Within r²SCAN+rVV10, InMe3 adsorbed on fluorinated anatase TiO2(101), with 5.2 terminal F and 5.2 bridging F per nm² (coverage 0.86 per nm², intact) (remark: the gap nearly closes, so it's sensitive to the cell and method; at best metastable, as a reacted form is lower in r2SCAN+rVV10) is found to have a net Bader charge on the adsorbate of 0.92 e, a vacuum level shift on adsorption of -2.25 eV and a magnitude of the adsorbate's Hirshfeld spin moment of 0.98 μB.

V_O near the interface of m-HfO2 (001) over amorphous SiO2 (1.7 Å into the monoclinic HfO2 from interface 2, at a site bonded to 3 Hf) was studied in hybrid DFT (HSE06) (remark: one site in one model), where its net spin moment (charge state +2) equals 0.00 μB and its shortest distance across the vacancy, Hf-Hf (charge state +2) equals 3.81 Å.